First-principles data

[B3LYP-D4/C-PCM] intermediate in the aqueous oxidation of the Si-Si bond of Si(OSiH3)3-SiH3 (a cluster model of silicon under its native oxide) by peracetic acid, 3 further explicit waters, etchant at 1 mol/L, multistep oxidation; at this point: adduct: Si(central)–Si(leaving) bond length = 2.366 Å
[B3LYP-D4/C-PCM] first intermediate in the aqueous cleavage of the Si-Si bond of Si(SiH3)F2-SiH3 (a cluster model of silicon) by water, 3 further explicit waters, in pure water, associative path; at this point: adduct: Si(central)–Si(leaving) bond length = 2.355 Å, length of the new Si-O bond = 1.718 Å, angle between the newly formed bond and the leaving-group bond = 119 deg
[B3LYP-D4/C-PCM] first intermediate in the aqueous cleavage of the Si-Si bond of Si(SiH3)2(OH)-SiH3 (a cluster model of silicon) by H2F3⁻, 3 further explicit waters, etchant at 1 mol/L, associative path; at this point: adduct: Si(central)–Si(leaving) bond length = 2.351 Å, length of the new Si-F bond = 1.840 Å, angle between the newly formed bond and the leaving-group bond = 86 deg
[B3LYP-D4/C-PCM] third transition state in the aqueous cleavage of the Si-Si bond of Si(OH)3-SiH3 (a cluster model of silicon) by OH⁻, 6 further explicit waters, etchant at 1 mol/L, associative path; at this point: H transfer: Si(central)–Si(leaving) bond length = 4.062 Å, magnitude of the unstable-mode frequency = 981 cm⁻¹
[B3LYP-D4/C-PCM] the intermediate in the aqueous oxidation of the Si-Si bond of Si(SiH3)(OH)2-SiH3 (a cluster model of silicon) by H2O2 with F⁻, 3 further explicit waters, etchant at 1 mol/L, its parts already together, multistep oxidation; at this point: adduct: Si(central)–Si(leaving) bond length = 2.382 Å
[B3LYP-D4/C-PCM] intermediate in the aqueous cleavage of the Si-Si bond of Si(SiH3)2(OH)-SiH3 (a cluster model of silicon) by HF, 3 further explicit waters, etchant at 1 mol/L, associative path; at this point: adduct: Si(central)–Si(leaving) bond length = 2.351 Å, length of the new Si-F bond = 1.847 Å, angle between the newly formed bond and the leaving-group bond = 87 deg
[B3LYP-D4/C-PCM] intermediate in the aqueous oxidation of the Si-Si bond of SiF3-SiH3 (a cluster model of silicon) by peracetic acid, 3 further explicit waters, etchant at 1 mol/L, multistep oxidation; at this point: adduct: Si(central)–Si(leaving) bond length = 2.358 Å, length of the new Si-O bond = 1.808 Å, angle between the newly formed bond and the leaving-group bond = 87 deg
[B3LYP-D4/C-PCM] the second intermediate in the aqueous cleavage of the Si-Si bond of Si(SiH3)(SnH3)(OH)-SiH3 (a cluster model of SiGeSn) by F⁻, 3 further explicit waters, etchant at 1 mol/L, associative path; at this point: with the bond broken and a new group on the center: Si(central)–Si(leaving) bond length = 4.091 Å, length of the new Si-F bond = 1.647 Å, angle between the newly formed bond and the leaving-group bond = 104 deg
[B3LYP-D4/C-PCM] second transition state in the aqueous oxidation of the Si-Si bond of SiH(GeH3)2-SiH3 (a cluster model of SiGe) by HO2⁻, 3 further explicit waters, etchant at 1 mol/L, multistep oxidation; at this point: Si-O forms, Si-Si breaks and O-O breaks: Si(central)–Si(leaving) bond length = 2.471 Å, magnitude of the unstable-mode frequency = 516 cm⁻¹, Si-O distance (forming bond) = 2.525 Å, bond angle between the attacking and departing groups = 42 deg
[B3LYP-D4/C-PCM] second intermediate in the aqueous cleavage of the Si-Si bond of SiH2(OH)-SiF3 (a cluster model of silicon) by HF, 3 further explicit waters, etchant at 1 mol/L, associative path; at this point: with the bond broken and a new group on the center: Si(central)–Si(leaving) bond length = 4.788 Å, length of the new Si-F bond = 1.623 Å, angle between the newly formed bond and the leaving-group bond = 80 deg
[B3LYP-D4/C-PCM] second transition state in the aqueous oxidation of the Si-Si bond of Si(SiH3)2F-SiH3 (a cluster model of silicon) by H2O2, 3 further explicit waters, etchant at 1 mol/L, multistep oxidation; at this point: Si-O forms, Si-Si breaks, O-O breaks and H transfer: Si(central)–Si(leaving) bond length = 2.460 Å, magnitude of the unstable-mode frequency = 148 cm⁻¹
[B3LYP-D4/C-PCM] the third transition state in the aqueous cleavage of the Si-Si bond of Si(SiH3)(OH)F-SiH3 (a cluster model of silicon) by HF, 3 further explicit waters, etchant at 1 mol/L, associative path; at this point: H transfer: Si(central)–Si(leaving) bond length = 4.361 Å, magnitude of the unstable-mode frequency = 368 cm⁻¹
[B3LYP-D4/C-PCM] second transition state in the aqueous cleavage of the Si-Si bond of Si(OH)3-SiH3 (a cluster model of silicon) by OH⁻, no further explicit waters, etchant at 1 mol/L, associative path; at this point: Si-Si breaks: Si(central)–Si(leaving) bond length = 2.865 Å, magnitude of the unstable-mode frequency = 119 cm⁻¹
[B3LYP-D4/C-PCM] third transition state in the aqueous cleavage of the Si-Si bond of SiH(OSiH3)2-SiH3 (a cluster model of silicon's native oxide) by OH⁻, 3 further explicit waters, etchant at 1 mol/L, associative path; at this point: H transfer: Si(central)–Si(leaving) bond length = 4.109 Å, magnitude of the unstable-mode frequency = 573 cm⁻¹
[B3LYP-D4/C-PCM] second transition state in the aqueous oxidation of the Si-Si bond of Si(OH)3-SiH3 (a cluster model of silicon) by H2O2, 1 further explicit water, etchant at 1 mol/L, multistep oxidation; at this point: Si-O forms, Si-Si breaks, O-O breaks and H transfer: Si(central)–Si(leaving) bond length = 2.457 Å, magnitude of the unstable-mode frequency = 449 cm⁻¹
[ωB97X-D3(BJ)] gaseous Si(SiH3)2⁻, doublet, anion of: bis(silyl)silicon: Si-Si distance (center to ligand) = 2.331 Å, Si-Si-Si angle (at the central atom) = 88 degrees
[B3LYP-D4/C-PCM] the first transition state in the aqueous oxidation of the Si-Si bond of SiH(OH)-Si on an edge of a ten-atom cage cut from silicon and capped with H, as on a (100) face (a cluster model of silicon) by peracetic acid, 3 further explicit waters, etchant at 1 mol/L, multistep oxidation; at this point: Si-O forms and 3 H transfers: Si(central)–Si(leaving) bond length = 2.358 Å, magnitude of the unstable-mode frequency = 471 cm⁻¹, Si-O distance (forming bond) = 1.951 Å, bond angle between the attacking and departing groups = 92 deg
[B3LYP-D4/C-PCM] the intermediate in the aqueous cleavage of the Si-Si bond of SiH(OH)2-SiH3 (a cluster model of silicon) by water, 3 further explicit waters, in pure water, direct path with no adduct; at this point: with the bond broken and a new group on the center: Si(central)–Si(leaving) bond length = 3.960 Å
[B3LYP-D4/C-PCM] first transition state in the aqueous oxidation of the Si-Si bond of Si(AsH2)(SiH3)(OH)-SiH3 (a cluster model of silicon with arsenic) by H2O2, 3 further explicit waters, etchant at 1 mol/L, multistep oxidation; at this point: Si-O forms and H transfer: Si(central)–Si(leaving) bond length = 2.358 Å, magnitude of the unstable-mode frequency = 430 cm⁻¹, Si-O distance (forming bond) = 2.002 Å, bond angle between the attacking and departing groups = 86 deg
[B3LYP-D4/C-PCM] the second transition state in the aqueous cleavage of the Si-Si bond of Si(SiH3)(SnH3)(OH)-SiH3 (a cluster model of SiGeSn) by OH⁻, 3 further explicit waters, etchant at 1 mol/L, associative path; at this point: Si-Si breaks: Si(central)–Si(leaving) bond length = 3.041 Å, magnitude of the unstable-mode frequency = 61 cm⁻¹
[B3LYP-D4/C-PCM] third transition state in the aqueous cleavage of the Si-Si bond of Si(OH)3-SiH3 (a cluster model of silicon) by water, 1 further explicit water, in pure water, associative path; at this point: 2 H transfers: Si(central)–Si(leaving) bond length = 4.146 Å, magnitude of the unstable-mode frequency = 1081 cm⁻¹
[B3LYP-D4/C-PCM] second transition state in the aqueous cleavage of the Si-Si bond of Si(OH)F-Si on an edge of a ten-atom cage cut from silicon and capped with H, as on a (100) face (a cluster model of silicon) by water, 3 further explicit waters, in pure water, direct path with no adduct; at this point: 2 H transfers: Si(central)–Si(leaving) bond length = 4.141 Å, magnitude of the unstable-mode frequency = 840 cm⁻¹
[B3LYP-D4/C-PCM] intermediate in the aqueous oxidation of the Si-Si bond of Si(BH3⁻)(SiH3)(OH)-SiH3 (a cluster model of silicon with boron) by HO2⁻, 3 further explicit waters, etchant at 1 mol/L, multistep oxidation; at this point: with the bond whole (remark: continuum solvation is poor at so high a charge): Si(central)–Si(leaving) bond length = 2.362 Å
[B3LYP-D4/C-PCM] intermediate in the aqueous oxidation of the Si-Si bond of SiH2(OH)-Si(OH)3 (a cluster model of silicon) by H2O2, 3 further explicit waters, etchant at 1 mol/L, multistep oxidation; at this point: adduct: Si(central)–Si(leaving) bond length = 2.349 Å